DFT results

Crystal  Case  Theory  Remark  Isotropic part of the fluorine-19 hyperfine coupling [MHz]  Axial component b of the fluorine-19 hyperfine interaction (A∥ = a_iso + 2b) [MHz]
alpha-quartz SiO2  As substitutional on Si adjacent to a F substitutional on O (AsSi–FO), charge -1, spin 1/2, about C1 symmetry, nucleus: F with 1 Si at 1.58 Å, part of the defect, 2.83 Å from the atom with the most spin  hybrid DFT (HSE06)  this charge is never the stable one; in a test radical the isotropic part was over 25% off the all-electron value  159  13.4